Computed values

MgNi [P63/mmc] / DFT (r2SCAN) / unscreened plasma energy of free electrons 3.78 eV / least unscreened plasma energy over polarisations 3.53 eV / lowest plasmon 12.10 eV / plasmonic quality −ε1/ε2 at 633 nm 0.66 / sunlight absorbed by an opaque piece 36 % / daylight through a 10 nm film 33 %
Au7Ge [Fm-3m] / DFT (r2SCAN) / unscreened plasma energy of free electrons 5.49 eV / plasmonic quality −ε1/ε2 at 633 nm 1.7 / sunlight absorbed by an opaque piece 25 % / daylight through a 10 nm film 38 % / mean interband ε2 from 800 to 2500 nm 76
La₂YAg₂Al₇ [R3̄m] / DFT (r2SCAN) / unscreened plasma energy of free electrons 3.46 eV / least unscreened plasma energy over polarisations 2.98 eV / lowest plasmon 13.01 eV / sunlight absorbed by an opaque piece 39 % / daylight through a 10 nm film 14 % / width of hyperbolic range 0.00 eV
PuPd₂Si₂ [I4/mmm] / DFT (r2SCAN) / unscreened plasma energy of free electrons 3.22 eV / lowest plasmon 15.61 eV / plasmonic quality −ε1/ε2 at 633 nm 0.26 / sunlight absorbed by an opaque piece 42 % / daylight through a 10 nm film 36 % / mean interband ε2 from 800 to 2500 nm 42